{"formula": "In2TeSe", "sg": "Ima2, No. 46", "xc": "N12", "remark": "doubtful: the cell and its end members may not have kept one structure", "ΔE_mix vs. I4/mcm InTe and I4/mcm InSe [meV/atom]": 10.02}